Sr/W co-substituted Pca2₁ HfO2 (Sr on 6.25% of cation sites, W on 6.25% of cation sites) (stress-free, one quasi-random Hf28Sr2W2O64 cell, uniform polarization reversal through the tetragonal structure) was studied in LDA (remark: not checked against measurements), where its ferroelectric switching barrier equals 38.1 meV per formula unit, its ΔE between final and initial polarization states, E_final − E_initial, with dopants kept on their original sites equals -11.8 meV per formula unit and its ferroelectric polarization P_s along c, half of the total reversal 2P_s equals 54.8 μC/cm². The zirconium-tin pair (Zr_Hf–Sn_Hf) in monoclinic HfO2 (space group P2_1/c) (charge -1, spin 1/2, about C1 symmetry, nucleus: O with 3 Hf at 2.12 to 2.19 Å and 1 Sn at 2.31 Å, 2.31 Å from the atom with the most spin) was studied in HSE06 (remark: this charge is never the stable one), where its ¹⁷O A-tensor eigenvalue of smallest magnitude equals -92.6 MHz, its intermediate-magnitude principal value of the ¹⁷O hyperfine tensor equals -92.9 MHz, its largest-magnitude principal value of the ¹⁷O hyperfine tensor equals -129 MHz and its core-polarization contribution to the ¹⁷O isotropic hyperfine coupling constant equals 8.44 MHz. An ordered monolayer of the phosphonic acid C8H19O3P (R-PO(OH)2 → RPO3* + H2, R = octyl) on bare RuAl(110) surface (3.19 molecules per nm², 2 per cell) was studied in rev-vdW-DF2 (remark: not checked against measurements; r2SCAN+rVV10's magnetism here may be an artefact), where its substrate workfunction (WF) before SAM deposition equals 4.96 eV. Within r²SCAN ΔSCF on r²SCAN+rVV10 geometries, a surface N atom (bonded to 3 Si; 2.0 Å below the adsorbate-free surface's top heavy atom; N-Si 1.74 to 1.76 Å) beside intact adsorbed aniline on bare (10-10) β-Si3N4 (coverage 0.76 per nm²) (remark: its lab check passed, but had no case like this; at best metastable, as a reacted form is lower; a bond of the surface opens) is found to have a binding energy E_b of the nitrogen 1s level with respect to the vacuum level of the surface without adsorbates (calibrated to one measured line) of 403.00 eV, a ΔBE(N 1s) vs. the substrate peak of -0.52 eV, a ΔBE_initial(N 1s) vs. substrate peak of -0.41 eV and a core-hole screening contribution to the N 1s BE shift relative to the substrate signal of -0.11 eV. An O atom (bonded to 4 In; 3.18 Å from the defect) at interstitial H (charge -1; as a hydroxyl; nearest metals Zn at 2.6 Å, In at 2.8 Å, Ga at 2.8 Å, In at 2.8 Å and Zn at 2.9 Å) in a-In–Ga–Zn–O with cation ratio In:Ga:Zn = 3:1:2 was studied in HSE06 on r²SCAN geometries (remark: such values missed their lab check; a learned potential made the glass; it may ionize in a larger cell; metals trap two of the electrons, and in HSE06 such forms are almost never as stable as charge +1), where its ¹⁷O quadrupole coupling C_Q (eQV_zz/h) equals 3.66 MHz. An O atom (neighbours Ga at 1.85 Å (which has 4 O), Zn at 1.91 Å (4 O), In at 2.16 Å (5 O); 1.68 Å from the defect) at an O vacancy (charge +2; the missing O was bonded to 1 In, 1 Ga and 2 Zn; nearest metals Zn at 1.9 Å, Ga at 2.0 Å, Zn at 2.4 Å, In at 2.5 Å and Ga at 3.2 Å) in glassy InGaZnO4 was studied in r2SCAN (remark: such values missed their lab check; a learned potential made the glass), where its ¹⁷O quadrupole coupling C_Q (eQV_zz/h) equals 4.27 MHz and its asymmetry parameter of the nuclear quadrupole interaction equals 0.71. A C atom (bonded to 3 H and Al; one of 4 alike) of intact adsorbed [AlMe2Cl]2 on OH-terminated α-cristobalite SiO2(101) bearing 4.9 single Si–OH groups per square nanometer (coverage 0.61 per nm²) was studied in HSE06 ΔSCF on r²SCAN+rVV10 geometries (remark: its lab check passed, but had no case like this; partly dissociated, with a bond stretched by over 18%), where its binding energy E_b of the carbon 1s level with respect to the vacuum level of the surface without adsorbates (calibrated to one measured line) equals 288.85 eV. a shorted MFM stack of RuAl(110)/o-HfO2(001) (Pca21)/RuAl(110) (8 cation planes thick, CsCl-type RuAl strained to fit the film, abrupt single-domain model, polarization counted from cubic fluorite, polarized from bottom to top, with one O moved from the film's outermost layer into the electrode at the bottom interface, one per 79 Å², neutral cell, planes counted from the interface that the polarization points away from) was studied in r²SCAN+rVV10 (remark: not checked against measurements), where its DOS at the Fermi level in cation layer 7 equals 0.0061 per eV per cation and its DOS at the Fermi level in cation layer 8 equals 0.13 per eV per cation. CH3OH* dissociation to CH2OH* and H* on the Rh(211) surface at a Cp precoverage of 1.7 nm⁻² (1.78 nm² cell) was studied in harmonic transition-state theory on r²SCAN+rVV10//rev-vdW-DF2 (remark: the same calculation in rev-vdW-DF2 missed its lab check on clean surfaces' barriers; the search may have missed a lower arrangement of the layer; any barrier to entering the layer is left out; the slab's lower magnetic state isn't used), where its log10(reaction probability per collision from the gas) at 300 °C, site blocking by the layer ignored equals -0.2. An ordered monolayer of the amine C12H27N (R-NH2 → RNH2*, R = dodecyl) on bare CoSi2(111), ending in a Si-Co-Si trilayer (4.1 molecules per nm², 2 per cell) was studied in r²SCAN+rVV10 on rev-vdW-DF2 geometries (remark: not checked against measurements), where its substrate workfunction (WF) before SAM deposition equals 5.34 eV. polar orthorhombic (Pca21) HfO2 with Ho on 6.25% of the cation sites and compensating vacancies on 1.56% of the O sites (stress-free, one quasi-random Hf30Ho2O63 cell, uniform polarization reversal with oxygen crossing the cation planes, through Pbcm) was studied in r2SCAN (remark: the same calculation in r2SCAN+rVV10 missed its lab check; real films switch at far lower fields), where its intrinsic coercive field from the maximum slope of the switching path, forward equals 19.4 MV/cm and its E_c (intrinsic, max. path slope, backward) equals 19.1 MV/cm. Within RPBE//r²SCAN+rVV10, the reaction Ti(CH3COO)3* + CH3COOH(g) → Ti(CH3COO)4* + H* (on O) at a top Ti atom (originally bonded to 5 O) on anatase TiO2(101) without adsorbates (1.55 nm² cell) (remark: not checked against measurements; a state may be metastable; the last uptake includes an O atom's return to its site) is found to have a ΔE of ligand uptake of -0.57 eV. Within LDA on r²SCAN+rVV10 geometries, a shorted capacitor of polar (Pca21) ZrO2 (001) between W(110) electrodes (8 cation planes thick, bcc W strained to fit the film, abrupt single-domain model, polarization counted from cubic fluorite, with 1 O removed for each outermost cation at its top interface, polarized toward the top interface) (remark: not checked against measurements) is found to have a ΔΦ_Bn (top interface, vs. stoichiometric interface) of -1.23 eV. Within r2SCAN, the nitrogen-germanium pair (N_O–Ge_Zr) in baddeleyite (ZrO2) (charge +4, at a 3-fold site of O, C1 symmetry, local vibrational mode: the highest of 2, mainly a stretch of O-N) (remark: its lab check passed, but had no case like this) is found to have a wave number within the harmonic approximation of 1267 cm⁻¹, a harmonic LVM frequency (defect nitrogen as ¹⁵N instead of ¹⁴N) of 1243 cm⁻¹ and a harmonic wavenumber after ¹⁶O → ¹⁸O isotopic substitution of one oxygen atom 1.29 Å from the defect's nitrogen of 1239 cm⁻¹. An O atom (neighbours Ga at 1.91 Å (which has 4 O), Zn at 1.97 Å (3 O), Zn at 2.15 Å (4 O), In at 2.16 Å (5 O)) in amorphous In-Ga-Zn oxide (In:Ga:Zn = 1:3:2) (defect-free, quenched sample 8, 1 eV broadening, energy scale calibrated to ZnO's measured peak) was studied in r²SCAN with half a core hole (remark: such values missed their lab check; a learned potential made the glass), where its E_onset (O K-edge, σ = 0.25 Mb) equals 532.26 eV, its intensity-weighted mean energy of the O K-edge absorption (528–548 eV) equals 538.86 eV, its 1st peak energy in O K-XANES (of 2 peaks) equals 535.8 eV and its O K-edge photoabsorption peak location (no. 2 of 2) equals 539.0 eV. A Zn atom (bonded to 4 O; to 5 O without the defect; 2.43 Å from the defect) at interstitial H (charge -1; as a hydroxyl; nearest metals Zn at 2.4 Å, Zn at 2.5 Å, Ga at 2.5 Å, In at 2.8 Å and Ga at 3.0 Å) in a-In–Ga–Zn–O with cation ratio In:Ga:Zn = 2:1:3 was studied in LAK on r²SCAN geometries (remark: such values missed their lab check; a learned potential made the glass; metals trap two of the electrons, and in HSE06 such forms are almost never as stable as charge +1; includes a lasting rearrangement of the glass), where its zinc-67 quadrupolar coupling C_Q equals -13.9 MHz.